Simulation summary

[r2SCAN] PbCO2Cl(110) slab (space group C2/m), film 8.3 angstroms in thickness: E_vac − E_VBM = 6.83 eV
[AM05] SrPd2SnAs (space group Cmme): D(E) averaged from about 0.4 eV below to about 0.4 eV above E_F = 0.492 states/eV per atom